Computed values

RPBE on rescaled rev-vdW-DF2 geometries run on W in place of one Al atom 5.7 Å below the Al-terminated NiAl(100) surface (remark: the same calculation in rev-vdW-DF2 missed its lab check on pure metals; the clean slab may be magnetic) finished: W_Al defect formation energy with chemical potentials from solid W and solid Al = 2.41 eV